DFT results

## CsRbNiH₄ (space group No. 119)
PET-OMat-S (machine-learned potential) results
elastic stiffness c44: 4.31 GPa
Poisson's ratio (Voigt–Reuss–Hill average): 0.306
polycrystalline P-wave velocity: 2.587 km/s
v_t (polycrystal): 1.367 km/s
Debye temperature (elastic): 162.5 K